Computed values

Task: estimate the r2SCAN result for InAl₅P₂As₄ (#25) ((010)-plane biaxial strain: +2.4%).
Answer: effective mass of electrons 0.32 m0

Q: What does r2SCAN give for ordered PbTi₀.₅Zr₀.₅O₃ (#123) (remark: doubtful)?
A: The effective mass of electrons is 0.82 m0.

Task: estimate the PBE result for Ca2CdZnO4 (Cm).
Answer: effective mass of electrons 0.32 m0

Q: What does LDA give for ordered Sc₀.₅Ga₀.₅N (#156) (+4.5% (112̄0) biaxial strain, out-of-plane dimension fixed)?
A: The effective mass of electrons is 0.20 m0.

Task: estimate the PBE result for Hf₃GeO₈ (#215) ((111)-plane biaxial strain: +1%).
Answer: effective mass of electrons 1.47 m0

Q: What does PBEsol give for GeSi9 (Cm) (-1% uniaxial strain along [010])?
A: The effective mass of electrons is 0.26 m0.

Q: What does rVV10 give for WMoSe2Te2 (P-6m2) (+1% biaxial strain in the (0001) plane)?
A: The effective mass of electrons is 0.46 m0.

Q: What does PBE give for ordered AlP₀.₁₂₅As₀.₈₇₅ (#6)?
A: The effective mass of electrons is 0.32 m0.

Task: estimate the r2SCAN+D3(BJ) result for a two-dimensional crystal of BiSbSeTe₂ (in-plane strain: -3%, biaxial).
Answer: effective mass of electrons 0.12 m0

Q: What does PBE give for YSc₂AlN₄ (#139)?
A: The effective mass of electrons is 0.26 m0.

Task: estimate the WC result for ordered Sn₀.₅GeSi₁.₅N₄ (#5) ((001)-plane biaxial strain: +1%).
Answer: effective mass of electrons 0.30 m0

Q: What does PBE give for Ba3Ti2SnO9 (P4/mmm) (+2.4% biaxial strain in the (100) plane)?
A: The effective mass of electrons is 0.48 m0.

Q: What does vdW-DF-cx give for Ca₃SnI₈ (#156)?
A: The effective mass of electrons is 0.41 m0.

Q: What does SCAN give for ordered In₁.₅Ga₀.₅O₃ (#146) ((0001)-plane biaxial strain: -1.6%)?
A: The effective mass of electrons is 0.20 m0.

Q: What does PBE give for ScH₂F (#123)?
A: The effective mass of electrons is 1.05 m0.

Task: estimate the rVV10 result for YSc₂InN₄ (#119).
Answer: effective mass of electrons 0.30 m0

Task: estimate the r2SCAN result for CsRbSiBrI5 (Imm2) (+2.4% biaxial strain in the (001) plane).
Answer: effective mass of electrons 0.35 m0

Q: What does LAK give for Hf₂TiS₆ (#12) ((001)-plane biaxial strain: +1%) (remark: doubtful)?
A: The effective mass of electrons is 0.89 m0.

Task: estimate the r2SCAN result for In₅AlN₆ (#157).
Answer: effective mass of electrons 0.07 m0

Q: What does PBEsol give for alpha-Ga₄GeO₈ ((010)-plane biaxial strain: +1%)?
A: The effective mass of electrons is 0.25 m0.

Q: What does LDA give for CdMnSe₂ (#8) ((010)-plane biaxial strain: -1.6%)?
A: The effective mass of electrons is 0.15 m0.

Q: What does vdW-DF-C09 give for a two-dimensional crystal of TiSSe?
A: The effective mass of electrons is 0.83 m0.

Task: estimate the PBEsol+D3 result for ordered Na₀.₅Li₀.₅PSe₂ (#8) (at the lattice parameters of NaLiAs₂Se₄).
Answer: effective mass of electrons 0.10 m0

Task: estimate the GLLB-SC result for Ti2N2O (Cmc21) (remark: doubtful: the k-points may have missed a band edge, or a crossing of bands).
Answer: effective mass of electrons 1.02 m0